Crystal & Space group & Case & Functional & Remark & Result & experimental value \\
\hline
tetragonal SnGaAg₂Sr & I4mm & - & DFT-HSE06 & - & lowest zone-centre optic mode frequency (negative when imaginary) 27.63 cm^-1 & - \\
monoclinic AlCu₂ & C2/m & - & SG4 & - & average DOS within approximately ±0.2 eV of the Fermi level 0.253 states/eV per atom & - \\
tetragonal CoFeLaP₂ & I-4m2 & - & MACE-MPA-0 (machine-learned potential) & - & G_VRH 50.33 GPa; E_Hill 133.4 GPa; C11 253.3 GPa; C12 85.27 GPa; C13 107.3 GPa; C33 121.2 GPa & - \\
rhombohedral Ca₂AsPS₆ & R3 & - & HSE06+D3 & - & computed minimum direct band gap 3.561 eV & - \\
monoclinic Pb₃Ga₂La₄Ge₃ & C2 & - & BEEF-vdW & doubtful: it includes the strain energy of another functional's geometry & ΔEf -0.47 eV atom⁻¹ & - \\
CsNaCdO2 & C2/m & - & DFT-HSE06 & - & mean atomic volume 19.1 Å³ per atom & - \\
ZnCdSn2P2As2 & C2 & - & rSCAN & - & me* 0.04 m₀ & - \\
tetragonal GaCu₆Hf & P4/mmm & - & DFT-PBEsol & - & average DOS within approximately ±0.2 eV of the Fermi level 0.520 states/eV per atom & - \\
orthorhombic Na₃Cs₃H₄F₂ & Amm2 & - & DFT-r2SCAN & - & me* 1.07 m₀ & - \\
Lu4Se5S & P-1 & - & DFT-r2SCAN & - & speed of sound (shear waves, polycrystal) 2.230 km/s; elastic-constant Debye temperature TD 247.3 K & - \\
tetragonal ZnAgCdPt & P4mm & - & DFT-HSE06 & doubtful: it relaxed to a cell whose proportions differ from the given one's by over 8% & computed VBM–CBM gap 0.00 eV & - \\
rhombohedral SbAsP₆ & R3 & - & DFT-PBEsol & - & ΔEf 0.08 eV atom⁻¹ & - \\
tetragonal Cd₄SbAsBr₂ & I-4 & - & DFT-r2SCAN & - & computed VBM–CBM gap 0.90 eV & - \\
zinc blende aluminum phosphide & - & (110)-plane biaxial strain: +1% & DFT-r2SCAN & - & computed minimum direct band gap 3.711 eV & unstrained AlP (cubic, F-43m): smallest direct gap = 3.6 eV (4.2 K, at Γ point) \\
orthorhombic ruthenium monosilicide (RuSi) & Pnma & - & r2SCAN-L & - & mean atomic volume 13.6 Å³ per atom & - \\
monoclinic ordered FeAl₁.₅Ga₀.₅ & C2 & (001)-plane biaxial strain: -1% & CHGNet 0.3.0 (machine-learned potential) & - & elastic strain energy 1.815 meV atom⁻¹; average in-plane stress (σxx + σyy)/2 (tensile > 0) -2.170 GPa & - \\
NaBC & P-6m2 & - & MN12-SX & - & computed minimum direct band gap 1.732 eV & - \\
tetragonal AGSe (AgGaSe₂) & P-4m2 & - & DFT-r2SCAN & - & lowest zone-centre optic mode frequency (negative when imaginary) 42.25 cm^-1; κl,avg (300 K) 1.599 W/(m·K); in-plane (⊥ c) lattice thermal conductivity at 300 K 1.892 W/(m·K); c-axis lattice thermal conductivity at 300 K 1.013 W/(m·K); average κL at 300 K (isotopically pure) 1.609 W/(m·K) & AgGaSe2 (I-42d): thermal conductivity = 1.1 W/(m K) (single crystal, in the basal plane), thermal conductivity = 1 W/(m K) (single crystal, along c); AgGaSe2 (chalcopyrite, I-42d): thermal conductivity = 0.011 W/(cm K) (single crystal) \\
zinc-blende BeSe & F-43m & - & DFT (LDA) & - & ε(0) 7.6 & - \\
Ni5Ag & Cmmm & - & DFT-r2SCAN & - & computed VBM–CBM gap 0.00 eV & - \\
rhombohedral GaTi₂N & R-3m & - & TM & - & computed VBM–CBM gap 0.00 eV & - \\
tetragonal Cu₂SrSiAs & I4mm & - & DFT (LDA) & - & average DOS within approximately ±0.2 eV of the Fermi level 0.236 states/eV per atom & - \\
Hf2V2CN2 & Imm2 & - & HISS & - & computed VBM–CBM gap 0.00 eV & - \\
SrSn3S4 & R-3m & - & DFT-r2SCAN & - & mean atomic volume 25.6 Å³ per atom & - \\